Simulation summary

At the r²SCAN+rVV10 level, Hg₂TeI [Ima2, #46] shows an average Bader volume of Hg of 28.7 Å^3, an average Bader volume of Te of 37.0 Å^3 and an average Bader volume of I of 45.3 Å^3.

According to r²SCAN+rVV10, C₆H₅IO [P2₁/c, #14] has an average Bader volume of C of 11.3 Å^3, an average Bader volume of H of 6.3 Å^3, an average Bader volume of O of 15.2 Å^3 and an average Bader volume of I of 28.3 Å^3.